First-principles data

| Formula | System | Method | Remark | Result |
|---|---|---|---|---|
| reaction Mo(CH2CHCH2)Cp(CO)2* → Mo(CH2CHCH2)(CO)2* + (Cp)* on Mo(110) precovered with 9.1 NH per nm² | lateral cell area: 1.75 nm² | harmonic transition-state theory on RPBE//rev-vdW-DF2 | the layer has a lower arrangement that the search missed; the layer rearranges into a higher form than its reference, and a lower one may exist; a lower path may have been missed; may be too fast, as any rise to the separated fragments isn't counted; DFT didn't follow the whole path; the reactant is unbound in this method, so this means little | log₁₀ of the forward rate constant k_f (s⁻¹) at 200 °C -12.2; log₁₀ of the forward rate constant k_f (s⁻¹) at 300 °C -7.6; log₁₀ of the forward rate constant k_f (s⁻¹) at 400 °C -4.3 |
| reaction Ir(EtCp)(chd)* → Ir(chd)* + (EtCp)* on Ir(211) precovered with 5.5 H per nm² | 1.82 nm² cell, chd: 1,3-cyclohexadiene | harmonic transition-state theory on RPBE//rev-vdW-DF2 | an adsorbate's ring lies on the surface, and has nearly left its metal; may be too fast, as any rise to the separated fragments isn't counted | log₁₀ of the forward rate constant k_f (s⁻¹) at 200 °C 11.7; log₁₀ of the forward rate constant k_f (s⁻¹) at 300 °C 12.0; log₁₀ of the forward rate constant k_f (s⁻¹) at 400 °C 12.2 |
| the reaction Ru(acac)3* + O* → Ru(acac)2* + CH3C(O)2CHC(CH3)O* on Ru(10-15) precovered with 5.9 O per nm² | 1.69 nm² cell, acac: acetylacetonate | harmonic transition-state theory on RPBE//rev-vdW-DF2 | the layer rearranges into a higher form than its reference, and a lower one may exist; the search may have missed a lower arrangement of the layer; the barrier may be too low, as DFT didn't follow the whole path; DFT didn't follow the whole path; may be too fast, as any rise to the separated fragments isn't counted | log10 k_fwd (s⁻¹ per site, unit coverages) at 200 °C -9.3; log10 k_fwd (s⁻¹ per site, unit coverages) at 300 °C -5.5; log10 k_fwd (s⁻¹ per site, unit coverages) at 400 °C -2.9 |
| the reaction NH3* + F* → NH2* + HF* on Rh(100) | - | harmonic transition-state theory on optB88-vdW//rev-vdW-DF2 | the same calculation in rev-vdW-DF2 missed its lab check on barriers; a lower minimum lies just before the saddle | log10 k_fwd (s⁻¹ per site, unit coverages) at 200 °C 5.8; log10 k_fwd (s⁻¹ per site, unit coverages) at 300 °C 6.8; log10 k_fwd (s⁻¹ per site, unit coverages) at 400 °C 7.5 |
| elementary step Al(N(CH3)2)(acac)_ad → Al(acac)_ad + N(CH3)2_ad on the Al/Ru-terminated (110) face of RuAl | acac: acetylacetonate | harmonic transition-state theory on rev-vdW-DF2 | this method missed its lab check on barriers | log₁₀ of the forward rate constant k_f (s⁻¹) at 200 °C 3.8; log₁₀ of the forward rate constant k_f (s⁻¹) at 300 °C 5.2; log₁₀ of the forward rate constant k_f (s⁻¹) at 400 °C 6.3; log10 k_b (s⁻¹ per site, unit coverages) at 300 °C 9.6 |
| MoF5* + SiI3* → MoF4* + SiFI3* on the Si-terminated hexagonal MoSi2(10-11) surface | - | harmonic transition-state theory on optB88-vdW//rev-vdW-DF2 | the same calculation in rev-vdW-DF2 missed its lab check on barriers; the surface itself rearranges; an adsorbate has partly split; the path's real top is probably higher; only an estimate, as no saddle converged | log10 k_fwd (s⁻¹ per site, unit coverages) at 200 °C -2.9; log10 k_fwd (s⁻¹ per site, unit coverages) at 300 °C 0.1; log10 k_fwd (s⁻¹ per site, unit coverages) at 400 °C 2.2 |
| reaction Si2Cl6* → 2 SiCl3* on Si-terminated PtSi(011) (axes b < a < c) precovered with 3.8 CH3 per nm² | lateral cell area: 1.58 nm² | harmonic transition-state theory on RPBE//rev-vdW-DF2 | the path may rise further; only an estimate, as no saddle converged; may be too fast, as any rise to the separated fragments isn't counted; further bonds break past the saddle; the reactant is unbound in this method, so this means little | log₁₀ of the forward rate constant k_f (s⁻¹) at 200 °C -0.5; log₁₀ of the forward rate constant k_f (s⁻¹) at 300 °C 1.6; log₁₀ of the forward rate constant k_f (s⁻¹) at 400 °C 3.1 |
| SiH3SiH* → SiH3* + SiH* on the Ni/Si-terminated NiSi(010) surface (b < a < c) | - | harmonic transition-state theory on RPBE//rev-vdW-DF2 | the saddle has no imaginary mode on a rigid slab; the saddle is mainly another motion than the bond's breaking | log₁₀ of the forward rate constant k_f (s⁻¹) at 200 °C 8.2; log₁₀ of the forward rate constant k_f (s⁻¹) at 300 °C 9.1; log₁₀ of the forward rate constant k_f (s⁻¹) at 400 °C 9.7 |
| the reaction SiH2Cl2* → SiHCl2* + H* on Si-terminated C54-TiSi2(111) precovered with 3.9 (Cp) per nm² | 1.82 nm² cell | harmonic transition-state theory on RPBE//rev-vdW-DF2 | the layer has a lower arrangement that the search missed; the barrier may be too high, as the path starts above the reactants' lowest state; the surface itself rearranges; the layer rearranges into a higher form than its reference, and a lower one may exist; the saddle is mainly another motion than the bond's breaking; the reactant is unbound in this method, so this means little | log₁₀ of the forward rate constant k_f (s⁻¹) at 200 °C -8.1; log₁₀ of the forward rate constant k_f (s⁻¹) at 300 °C -4.8; log₁₀ of the forward rate constant k_f (s⁻¹) at 400 °C -2.4 |
| Si2H6* scission to SiH3SiH2* + H* on Si-terminated CoSi2 (111) precovered by 2.7 C5H5 (Cp) nm⁻² | lateral cell area: 1.49 nm² | harmonic transition-state theory on r2SCAN+rVV10//rev-vdW-DF2 | the same calculation in rev-vdW-DF2 missed its lab check on clean surfaces' barriers; the barrier may be far too high, as the path may not begin at the reactant's lowest pose; the layer rearranges into a higher form than its reference, and a lower one may exist; the search may have missed a lower arrangement of the layer; DFT didn't follow the whole path | log₁₀ of the forward rate constant k_f (s⁻¹) at 200 °C 0.6; log₁₀ of the forward rate constant k_f (s⁻¹) at 300 °C 2.6; log₁₀ of the forward rate constant k_f (s⁻¹) at 400 °C 4.0; log10 of the reactive sticking probability at 300 °C, assuming no blocking by the layer -9.7 |
| the reaction CH3CHCH2NCH3* → CH3CHCHNCH3* + H* on Al/Cu-terminated θ-CuAl2(101) | - | harmonic transition-state theory on rev-vdW-DF2 | this method missed its lab check on barriers; the surface itself rearranges | log₁₀ of the forward rate constant k_f (s⁻¹) at 200 °C 3.7; log₁₀ of the forward rate constant k_f (s⁻¹) at 300 °C 5.6; log₁₀ of the forward rate constant k_f (s⁻¹) at 400 °C 6.8 |
| reaction Hf(CH3NCH2)(N(CH3)2)3* → Hf(N(CH3)2)3* + CH3NCH2* on Si-terminated HfSi(210) (axes b < c < a) | - | harmonic transition-state theory on r2SCAN+rVV10//rev-vdW-DF2 | the same calculation in rev-vdW-DF2 missed its lab check on barriers | log₁₀ of the forward rate constant k_f (s⁻¹) at 200 °C 4.7; log₁₀ of the forward rate constant k_f (s⁻¹) at 300 °C 6.3; log₁₀ of the forward rate constant k_f (s⁻¹) at 400 °C 7.4; log10 k_b (s⁻¹ per site, unit coverages) at 300 °C 4.5 |